## perovskite CaTiO3 with 2 Y for Ca and 2 Al for Ti in 8 formula units, one quasi-random cell, stress-free, space group P1, pseudocubic axes a ≤ b ≤ c
DFT-LDA results
remark: the same calculation in r2SCAN+rVV10 missed its lab check; the perovskite cell's tilts and polarity may come from its cation order; the cell is polar, so this may be a frozen ferroelectric's response
soft-mode fraction of the ionic dielectric constant along b: 0.21